{"formula": "MoHCp(CO)3 adsorbed on Mo(110) precovered with 11.4 O per nm²", "case": "1.75 nm² cell", "xc": "r2SCAN+rVV10//rev-vdW-DF2", "remark": "the same calculation in rev-vdW-DF2 missed its lab check on clean surfaces; a bond is so stretched that an adsorbate may be little more than its pieces; it may split as it lands; an adsorbed state may be short-lived; the layer has a lower arrangement that the search missed", "change in adsorption energy from the clean surface (positive if weaker) [eV]": 2.60}
{"formula": "RuO4 on the (10-15) surface of ruthenium precovered with 14.8 hydrogen atoms per nm²", "case": "A = 1.35 nm²", "xc": "optB88-vdW//rev-vdW-DF2", "remark": "the same calculation in rev-vdW-DF2 missed its lab check on clean surfaces; the layer rearranges into a higher form than its reference, and a lower one may exist; it may split as it lands; the layer has a lower arrangement that the search missed", "change in adsorption energy from the clean surface (positive if weaker) [eV]": 2.15}
{"formula": "OH_ad on the rhodium (111) facet already bearing Cp ligands at a surface density of 1.3 nm⁻²", "case": "A = 1.57 nm²", "xc": "rev-vdW-DF2", "remark": "this method missed its lab check on clean surfaces; the clean surface's cell may differ in width", "change in adsorption energy from the clean surface (positive if weaker) [eV]": -0.01}
{"formula": "Ir(CH2CHCH2)3 adsorbed on Ir(111) precovered with 3.7 NH per nm²", "case": "1.61 nm² cell", "xc": "r2SCAN+rVV10//rev-vdW-DF2", "remark": "the same calculation in rev-vdW-DF2 missed its lab check on clean surfaces; the layer rearranges into a lower form than its reference; the search may have missed a lower arrangement of the layer; it binds differently on the clean surface", "change in adsorption energy from the clean surface (positive if weaker) [eV]": 0.63}
{"formula": "single H atom on Al3Sc(111) terminated by both Al and Sc, bearing 3.0 C5H5 per nm²", "case": "A = 2.03 nm²", "xc": "RPBE//rev-vdW-DF2", "remark": "the same calculation in rev-vdW-DF2 missed its lab check on clean surfaces; the surface itself rearranges; may include a further rebuilding of the surface; the clean surface's cell may differ in width", "change in adsorption energy from the clean surface (positive if weaker) [eV]": 0.09}